First-principles data

Task: estimate the HSE06 ΔSCF result for a C atom (bonded to 3 Si at 1.79 to 1.81 Å; 0.0 Å from the defect's centre; 0.8 Å into the 4H-SiC from the interface) at a C dangling bond (backed by three Si) (charge -1; 0.8 Å into the 4H-SiC from the interface) in a stack of SiO₂ on (112̄0) 4H-SiC (remark: atoms' shifts narrowly missed their lab check; one small model of the interface).
Answer: change in the same atom's C 1s binding energy on introducing the defect -2.37 eV

Q: What does HSE06 ΔSCF on r2SCAN+rVV10 geometries give for a C atom (bonded to 3 H and Si) of intact adsorbed SiMeCl3 on amorphous Al₂O₃ surface at a coverage of 7.2 OH per nm² (surface coverage 0.90 nm⁻²) (remark: not checked against measurements; one small patch, and a learned potential made the glass; the surface is metastable, as it has a lower form; at best metastable, as a reacted form is lower; a bond of the surface opens)?
A: The core-level C 1s binding-energy shift (relative to C bonded to 3 H and Si in gaseous SiMeCl3) is -1.77 eV.